Computed values

## the aqueous cleavage of the Ge-Ge bond of GeH2F-GeH3 (a cluster model of germanium) by HF, 3 further explicit waters, etchant at 1 mol/L, associative path
ωB97M-V/SMD//B3LYP-D4 results
remark: this method missed its lab check; the change with temperature is unreliable; ωB97M-V's barriers for Ge and SiGe are far above those from measured etch rates
Gibbs free energy of activation ΔG‡ at 80 °C for the greatest climb from the reactants or any previously reached minimum: 146.2 kJ mol⁻¹
log10 k (Eyring, per bond, k in s⁻¹, 80 °C, 1 M etchant): -8.8

## methylated a-SiO2 representing SiOCH, with surface densities of 2.8 nm⁻² for Si-CH3 and 1.4 nm⁻² for OH, reaction O-H* + SiMe3(NHSiMe3) → O-SiMe3* + SiMe3(NH2) (SiMe3(NHSiMe3) = hexamethyldisilazane), 1.45 nm² cell
r²SCAN+rVV10 results
remark: one patch of a glass that a learned potential made; the slab may have a lower form
Bader charge on the reacting O atom in the transition state: -1.61 e
Bader charge on the reacting H atom in the transition state: 0.49 e
Bader charge on the reacting Si atom in the transition state: 2.99 e
Bader charge on the reacting N atom in the transition state: -1.72 e

## vacuum-separated Hf0.5Zr0.5O2 (100) slab containing 4 cation planes and constructed from the non-centrosymmetric orthorhombic structure (space group Pca2_1), polar axis c, Hf and Zr in alternate planes, bare
r²SCAN+rVV10 results
remark: not checked against measurements; it may have no barrier to the lower form; only metastable
surface energy γ (mean of both faces): 1.8 J/m2
energy above the bulk monoclinic (P21/c) polymorph: 765.9 meV per cation
energy relative to the most stable structure found for this film: 11 meV per cation
E_vac(P+ face) − E_vac(P− face): -0.05 eV

## gaseous As(vinyl)3, name: trivinylarsine
CCSD(T)//ωB97X-D3(BJ) results
remark: not checked against measurements
ionisation energy (vertical): 8.71 eV
AIE: 7.93 eV

## gaseous [VPh4]2
r²SCAN-D4//PBE0-D3(BJ) results
remark: a ground state's spin is unsure
ΔE(BS singlet − triplet): 0.1 kJ mol⁻¹

## indium gallium zinc oxide (P2/m, #10), Li atom occupying a Zn lattice site complexed with a N atom occupying an O lattice site (Li_Zn–N_O), Ga and Zn ordered in rows, charge -1, spin 1/2, on the O site with 2 Ga and 2 Zn at a mean 2.03 Å, about Cs symmetry, nucleus: N with 2 Ga at 1.90 Å and 1 Zn at 1.96 Å, part of the defect and with the most spin
DFT-HSE06 results
isotropic hyperfine parameter A_iso of ¹⁴N: 33.4 MHz
nitrogen-14 anisotropic hyperfine parameter (A∥ − a)/2: 40.8 MHz
¹⁴N quadrupole coupling constant e²qQ/h: 4.35 MHz
asymmetry of the EFG tensor: 0.26
Voronoi spin population of the atom: 0.881 electrons
local s-channel spin population (PAW-sphere projection): 0.023 electrons

## aqueous acid–base equilibrium [Ga(OH)3(H2O)2] ⇌ [Ga(OH)4]⁻ + H⁺ + H2O
DLPNO-CCSD(T)/CBS//B3LYP-D4 plus ωB97M-V/SMD solvation with no outer waters and a literature proton hydration energy results
remark: the same calculation in ωB97M-V/SMD missed its lab check; the method's mean absolute error on like measurements is 4.4 log units
pK_a at 25 °C: 2.4

## gaseous Bi(NMe2)⁺, cation of: (dimethylamido)bismuth
ωB97M-V//ωB97X-D3(BJ) results
GS spin multiplicity: 2

## disilicon dinitride oxide (Cmc2_1, #36), Al atom occupying a Si lattice site complexed with the H interstitial (Al_Si–H_i), charge -1, spin 1/2, about C1 symmetry, nucleus: N with 2 Si at 1.68 Å and 1 Al at 1.84 Å, 2.46 Å from the atom with the most spin
DD-PBE0 on HSE06 geometries results
remark: this charge is never the stable one
isotropic hyperfine parameter A_iso of ¹⁴N: 9.05 MHz
nitrogen-14 anisotropic hyperfine parameter (A∥ − a)/2: 2.67 MHz
Voronoi spin population of the atom: 0.044 electrons

## argutite (germanium oxide), F atom occupying an O lattice site complexed with a Ge vacancy defect (F_O–Vac_Ge), charge -2, spin 1/2, about Cs symmetry, nucleus: Ge with 6 O at 1.75 to 1.98 Å, 4.32 Å from the atom with the most spin
DFT-HSE06 results
remark: the isotropic part lacks core polarization
⁷³Ge principal hyperfine coupling constant of smallest magnitude: 1.25 MHz
⁷³Ge principal hyperfine coupling constant of intermediate magnitude: 1.25 MHz
germanium-73 hyperfine interaction along the principal axis of strongest coupling: 1.27 MHz

## the gas-phase dissociation SiCl2Br2⁺ → SiClBr2⁺ + Cl
ωB97M-V//ωB97X-D3(BJ) results
remark: not checked against measurements
D(0 K): 1.77 eV

## MoF6(a) → MoF5(a) + F(a) on the Mo(110) surface with a preadsorbed hydrogen density of 5.3 atoms/nm², 1.12 nm² cell
rev-vdW-DF2 results
remark: this method missed its lab check on clean surfaces' barriers; any barrier to entering the layer is left out; DFT didn't follow the whole path; the saddle is mainly another motion than the bond's breaking; further bonds break past the saddle
transition-state energy relative to the gas-phase reactant: -2.15 eV

## RuF4* → RuF3* + F* on I-precovered, Al-terminated RuAl(100) (4.7 I/nm²), 1.07 nm² cell
RPBE//rev-vdW-DF2 results
remark: the layer rearranges into a higher form than its reference, and a lower one may exist
barrier height from the adsorbed reactant to the transition state: 0.78 eV
reverse activation energy relative to the separately adsorbed products: 1.82 eV
ΔEa,app (covered − clean), with gas-phase reference states: 2.38 eV

## splitting of surface-bound Ta(NH3)Cl into surface-bound TaCl and NH3 on the nitrogen-terminated (10-11) face of the epsilon phase of TaN
rev-vdW-DF2 results
remark: this method missed its lab check
barrier height from the adsorbed reactant to the transition state: 0.52 eV

## amorphous In-Ga-Zn oxide (In:Ga:Zn = 1:1:2), O atom (bonded to 2 In and 2 Zn at 1.97 to 2.18 Å), defect-free, quenched sample 1
DFT-r2SCAN results
remark: such values missed their lab check; a learned potential made the glass
C_Q (e²qQ/h) of ¹⁷O: -1.23 MHz
asymmetry ηQ of the quadrupole coupling tensor: 0.69

## O2 on Ir(111) in the presence of preadsorbed EtCp (1.9 ligands/nm²), 1.61 nm² cell
r²SCAN+rVV10//rev-vdW-DF2 results
remark: the same calculation in rev-vdW-DF2 missed its lab check on clean surfaces; the clean surface's cell may differ in width
change in adsorbate binding energy from the clean surface (positive = weakened, negative = strengthened): -0.10 eV

## CH4 over fluorinated rutile SnO2(110) bearing F at 4.7 nm⁻² in terminal and 4.7 nm⁻² in bridging sites, coverage 0.78 per nm², intact
r²SCAN+rVV10 results
smallest interatomic distance between non-bonded adsorbate C and surface F atoms: 3.06 Å
largest change in C-H bond length on adsorption: 0.003 Å

## NH2/NH-terminated a-Si3N4 (4.3 NH2 nm⁻², 4.3 NH nm⁻²), C atom (bonded to H and 2 C; one of 3 alike) of intact adsorbed pyridine, coverage 0.86 per nm²
r²SCAN on r²SCAN+rVV10 geometries results
remark: one small patch, and a learned potential made the glass; the surface is metastable, as it has a lower form; less sure, as electrons probably drifted into a level that the hole pulls down
q_Bader(C) with the core hole (hole charge included): -1.23 e
adsorbate's uptake of Bader electrons in response to core ionisation (overstates the charge transfer): 0.29

## one He atom on free-standing graphene with a six-atom hole (one ring), at the transition state for passing through
r²SCAN+rVV10 results
sheet distortion energy ΔE_dist: 0.00 eV
total magnetic moment μ_tot (spin contribution): 0.00 μB
size of the largest atomic moment that opposes the main one (in its PAW sphere): 0.59 μB
size of the largest atomic moment (in its PAW sphere): 0.59 μB

## amorphous HfO2 with 6.7×10¹⁴ OH/cm², reaction O-H* + Ru(EtCp)2 → O-Ru(EtCp)* + EtCpH (Ru(EtCp)2 = bis(ethylcyclopentadienyl)ruthenium), 1.19 nm² cell, gas at 10 Pa
transition-state theory on rev-vdW-DF2//r²SCAN+rVV10 results
remark: this method missed its lab check on sticking probabilities; one patch of a glass that a learned potential made
log10 kr (reverse reaction, kr in s⁻¹) at 250 °C: 6.5
log10 of the reaction probability at 250 °C: -14.3

## gaseous SnMe(vinyl), name: methyl(vinyl)tin
ωB97M-V without VV10//ωB97X-D3(BJ) results
μ_tot: 0.33 D

## gas-phase dissociative ionization e⁻ + Mo(MeCp) → Mo⁺ + MeCp + 2 e⁻
B2GP-PLYP-D3(BJ)//ωB97X-D3(BJ) results
remark: not checked against measurements
thermochemical threshold at 0 K: 9.34 eV

## transition state in the aqueous cleavage of the W-O bond of WO2(OH)-OWO2OH (a cluster model of WO3) by acid hydrolysis with H3O⁺, 3 further explicit waters, etchant at 1 mol/L, hydrolysis; at this point: W-O breaks
B3LYP-D4/C-PCM results
internuclear distance of the scissile W–O bond to the leaving group: 3.118 Å
unsigned wavenumber of the imaginary mode: 34 cm-1

## rearranged form of bare C54-TiSi2(001), after adsorbing 15.3 Cl per nm², 1.57 nm² cell
r²SCAN+rVV10 results
remark: a rebuilt layer, which a real surface needn't reach
work function Φ: 5.69 eV
modification-induced work function change, ΔΦ: 1.19 eV

## gas-phase dissociative electron attachment e⁻ + Mo(O)EtCl → MoOCl⁻ + C2H5
B2GP-PLYP-D3(BJ)//ωB97X-D3(BJ) results
remark: not checked against measurements; a ground state's spin is unsure
thermochemical threshold at 0 K: 1.28 eV

## AlN(0001) surface precovered with 3/4 ML NH2 and 1/4 ML NH3 atop Al, with 4.0 HF per nm² then adsorbed, 1.00 nm² cell
r²SCAN+rVV10 results
remark: the polar slab has an unscreened field
E_HOMO of the slab's top half (vs. vacuum level): -5.26 eV
vacuum-referenced CBM projected on the upper half of the slab: -1.06 eV

## Pt_3/ZnO(10-10) (wurtzite, bare surface), lowest flat-lying form
r²SCAN+rVV10 results
remark: the flat form isn't level
minimum Pt–Pt distance within the cluster: 2.41 Å
shortest adsorbate–O(surface) distance: 2.07 Å
cluster net charge from Bader analysis: -0.01 e
total Hirshfeld spin moment of the cluster: 0.0 μB
E_adh (vs. isolated cluster at its as-adsorbed geometry, positive if bound): 5.13 eV

## titanium monocarbide (Fm-3m, #225), vacancies created by randomly removing Ti atoms, 12.0 per 100 lattice sites, or 24% of the Ti sites
DFT-PBEsol results
remark: many defects may have changed form on relaxing; some light atoms bonded to each other; not fully relaxed
typical nearest-neighbour Ti–Ti separation: 2.93 Å
typical distance d(Ti–C) to the closest C atom: 2.06 Å
typical nearest-neighbour C–C separation: 2.85 Å

## gas-phase dissociative electron attachment e⁻ + Ru(C2Me2)(CO)3 → Ru(CO)3⁻ + MeC≡CMe, C2Me2: 2-butyne
PBE0-D3(BJ)//ωB97X-D3(BJ) results
remark: not checked against measurements
thermochemical threshold at 0 K: 0.19 eV

## single Ru impurity in hydrogenated a-SiC with 42% H, charge 0, mean over cells' lowest sites
PBEsol on r²SCAN geometries results
remark: not checked against measurements; the glass is a bond-switching model
formation energy with μ_Ru = E(bulk Ru): 0.94 eV
dissolution energy with respect to a free Ru atom: -6.82 eV

## dmpd adsorbed on Ru(10-15), dmpd: 2,4-dimethylpentadienyl
optB88-vdW//rev-vdW-DF2 results
remark: the same calculation in rev-vdW-DF2 missed its lab check
formation energy ΔEf with respect to gaseous CH4 and H2: 3.22 eV

## fluorite-type cobalt disilicide (Fm-3m, #225), H interstitial (H_i), in the lowest form on its migration path
RPBE results
remark: not checked against measurements
defect relaxation volume: 2.6 Å³